DFT results

α-quartz SiO2 (space group P3221), C on Si's site next to a vacancy of Si, charge 0, C1 symmetry, local vibrational mode: the highest of 5, in a phonon gap | DFT-r2SCAN (remark: its lab check passed, but had no case like this; may depend on the cell's size and k-points) | harmonic frequency ω 1017 cm⁻¹ | ω_harm (¹²C → ¹³C at the defect's C) 1002 cm⁻¹ | vibrational frequency in the harmonic approximation with one nearby O labelled as ¹⁸O rather than ¹⁶O 996 cm⁻¹
amorphous InGaZnO4 of low density (4.75 g/cm³), H atom (neighbours Zn at 1.77 Å (which has 3 O), In at 1.88 Å (4 O); nearest O at 2.80 and 2.83 Å) at an O vacancy holding one H (charge 0; as H on metal; the missing O was bonded to 1 In, 1 Ga and 1 Zn; nearest metals In at 1.7 Å, Zn at 2.2 Å, Zn at 3.2 Å, In at 3.4 Å and Ga at 3.4 Å) | HSE06 on r2SCAN geometries (remark: not checked against measurements; a learned potential made the glass; this form is never the stable one in HSE06) | isotropic hyperfine coupling a_iso(¹H) 20.6 MHz | smallest-magnitude principal value of the ¹H hyperfine tensor 18.8 MHz | principal ¹H hyperfine coupling constant of intermediate magnitude 19.3 MHz | A_max(¹H) (hyperfine principal value of largest magnitude) 23.6 MHz
Si (space group Fd-3m), in shear on (111) along [11-2], other stresses relaxed | DFT-r2SCAN | energy increase ΔE relative to the unsheared crystal at 42% shear strain 381.1 meV per atom | energy increase ΔE relative to the unsheared crystal at 45.5% shear strain 422.6 meV per atom
clean (0001) surface of ruthenium, P atom (bonded to 3 Ru of the surface) of reacted PCl3 (split into P (on Ru) and 3 × Cl (on Ru)), coverage 0.99 per nm² | RPBE ΔSCF on r2SCAN+rVV10 geometries (remark: not checked against measurements; other products may be lower) | shift in P 2p3/2 core ionisation energy (binding energy plus adsorbate-free surface work function) relative to phosphorus attached to 3 Cl in PCl3 gas -6.50 eV
baddeleyite-type HfO2, interstitial boron atom (B_i), charge +3, atom: B with 4 O at 1.43 to 1.52 Å and 3 Hf at 2.36 to 2.56 Å, part of the defect | PBEsol ΔSCF on r2SCAN geometries (remark: such values missed their lab check, which had only other elements) | B 1s binding energy minus that of boron substituting for hafnium in charge state -1 1.34 eV
aqueous conversion of [Ba(OH)(H2O)7]⁺ (distorted dodecahedral, singlet) to [Ba(OH)(H2O)6]⁺ (capped octahedral, singlet), balanced by liquid water | LC-ωPBE-D3(BJ)/SMD//B3LYP-D4 with no outer waters (remark: not checked against measurements) | Gibbs energy change under standard-state conditions at 25 °C -1.8 kJ/mol
amorphous In-Ga-Zn oxide (In:Ga:Zn = 3:1:1), O atom (bonded to 3 In; 3.24 Å from the defect) at interstitial H (charge +1; as a hydroxyl; nearest metals Ga at 2.6 Å, In at 2.6 Å, In at 2.6 Å, In at 3.0 Å and Zn at 3.2 Å) | DFT-r2SCAN (remark: such values missed their lab check; a learned potential made the glass) | oxygen-17 quadrupolar coupling C_Q 4.95 MHz | η (EFG) 0.66
bare molybdenum(110), reaction Mo(PhEt)2 → Mo(PhEt)* + PhEt* (Mo(PhEt)2 = bis(ethylbenzene)molybdenum) at a full inhibitor layer of 3-hexyne (bound by hexyne → C6H9* + ½ H2; 3.3 per nm²), 1.54 nm² cell | rev-vdW-DF2//r2SCAN+rVV10 (remark: not checked against measurements; a surface atom is drawn up, over an unknown barrier; from a constrained structure, not a true saddle; its electronic state is in doubt; the inhibitors move aside, over an unknown barrier) | reaction barrier from the adsorbed state 8.84 eV
a-InGaZnO (In:Ga:Zn = 4:2:3), O atom (bonded to 3 In; to 4 In without the defect; 3.56 Å from the defect) at an O vacancy (charge 0; the missing O was bonded to 4 In; nearest metals In at 2.2 Å, In at 2.2 Å, In at 2.4 Å, In at 2.4 Å and In at 3.1 Å) | LAK on r2SCAN geometries (remark: such values missed their lab check; a learned potential made the glass; the sign means little, as η is near 1) | oxygen-17 quadrupolar coupling C_Q -4.35 MHz
pair of bare Ru(0001) and, as its reference, amorphous TiO2 with 4.1 OH/nm², initial uptake of tetrakis(dimethylamido)titanium after the inhibitor (dimethylamino)trimethylsilane (100 Pa; a layer with a one-molecule gap in each cell wherever it stays), precursor at 10 Pa | transition-state theory on optB88-vdW//r2SCAN+rVV10 (no better than guessing on published processes) (remark: r2SCAN+rVV10 missed its lab check on sticking probabilities; first steps on ideal surfaces, not a film's selectivity; one patch of a glass that a learned potential made; this approach missed its lab check on selectivity; uptake on Ru(0001) may be too high; uptake on TiO2 may be too high) | log10 of the Ru(0001)/TiO2 uptake rate ratio at 150 °C 0.0 | log10 of the Ru(0001)/TiO2 uptake rate ratio at 250 °C 0.0 | log10 of the Ru(0001)/TiO2 uptake rate ratio at 350 °C 0.2
amorphous TiO2, one Ne atom | r2SCAN+rVV10 (remark: not checked against measurements; a learned potential made the glass; in some cells the barrier is only a lower bound for its path, or the top is approximate, as no saddle converged) | median permeation barrier over 5 cells (highest point on the lowest-barrier path through the glass, relative to the free gas) 1.94 eV | E_top − E_gas for permeation, ZPE included (highest point of the easiest path through the glass above the free-gas level, 5-cell median) 1.97 eV | activation energy for diffusion, from the most stable site to the top of the easiest path through the glass (median of 5 cells) 1.78 eV | E_top − E_site for diffusion, ZPE included (highest point of the easiest path through the glass above the lowest-energy site, 5-cell median) 1.78 eV
an adlayer of HCOO on Ir(111), 1.03 nm² cell | rev-vdW-DF2 | mean formation energy per adsorbate at 8.7 per nm², referenced to H2O(g), CH4(g) and H2(g) 1.36 eV | mean formation energy per adsorbate at 9.7 per nm², referenced to H2O(g), CH4(g) and H2(g) 1.64 eV